{"formula": "ReAlGe", "sg": "P4/mmm", "xc": "r2SCAN", "total magnetic moment per atom [μB per atom]": 0.00}
{"formula": "NaORb", "sg": "P4/nmm", "xc": "r2SCAN+rVV10", "theoretical density [g/cc]": 3.96, "ΔE vs. competing phases [meV/atom]": -17, "cohesive energy per atom [eV atom⁻¹]": 2.87}
{"formula": "CrO6ScV2", "sg": "R3", "xc": "r2SCAN+U", "average volume per atom [Å3/atom]": 10.4}
{"formula": "ε-tricobalt nitride", "xc": "r2SCAN", "average volume per atom [Å3/atom]": 9.7}